Simulation summary

At the r2SCAN level, Mg2Ta2O7 [P-1] (at 600 K) shows a 50% thermal conductivity accumulation frequency of 65 1/cm and a 90% thermal conductivity accumulation frequency of 399 1/cm. According to r2SCAN, 2H-AgGaO2 [P63/mmc] (at 300 K) has a 50% thermal conductivity accumulation frequency of 90 1/cm and a 90% thermal conductivity accumulation frequency of 223 1/cm. According to r2SCAN, CdMg$_{2}$O$_{3}$ [Cc, No. 9] (at 600 K) has a 50% thermal conductivity accumulation frequency of 55 1/cm and a 90% thermal conductivity accumulation frequency of 251 1/cm. At the r2SCAN level, HfZrO4 [Cmmm] (at 600 K) shows a 50% thermal conductivity accumulation frequency of 89 1/cm and a 90% thermal conductivity accumulation frequency of 261 1/cm. According to r2SCAN+U, rubidium vanadyl phosphate [P2$_{1}$2$_{1}$2$_{1}$, No. 19] (at 600 K) has a 50% thermal conductivity accumulation frequency of 42 1/cm and a 90% thermal conductivity accumulation frequency of 379 1/cm. At the r2SCAN level, Co$_{21}$Ge$_{2}$B$_{6}$ [Fm-3m, No. 225] (at 300 K) shows a 50% thermal conductivity accumulation frequency of 70 1/cm and a 90% thermal conductivity accumulation frequency of 193 1/cm. At the r2SCAN level, AlGaCuO$_{4}$ [P4$_{1}$22, No. 91] (at 300 K) shows a 50% thermal conductivity accumulation frequency of 71 1/cm and a 90% thermal conductivity accumulation frequency of 131 1/cm. At the r2SCAN level, Ba$_{3}$P$_{14}$ [P2$_{1}$/c, No. 14] (at 300 K) shows a 50% thermal conductivity accumulation frequency of 28 1/cm and a 90% thermal conductivity accumulation frequency of 78 1/cm. At the r2SCAN level, lithium ytterbium tetraphosphate [C2/c, No. 15] (at 600 K) shows a 50% thermal conductivity accumulation frequency of 54 1/cm and a 90% thermal conductivity accumulation frequency of 774 1/cm. At the r2SCAN level, Cr$_{3}$Al$_{2}$CuSe$_{8}$ [R3m, No. 160] (at 300 K) shows a 50% thermal conductivity accumulation frequency of 44 1/cm and a 90% thermal conductivity accumulation frequency of 89 1/cm. According to r2SCAN+U, monoclinic titanium monoxide [C2/m, No. 12] (at 300 K) has a 50% thermal conductivity accumulation frequency of 110 1/cm and a 90% thermal conductivity accumulation frequency of 218 1/cm. According to r2SCAN+U, Zn3Mn9O16 [P-4m2] (at 300 K) has a 50% thermal conductivity accumulation frequency of 72 1/cm and a 90% thermal conductivity accumulation frequency of 230 1/cm.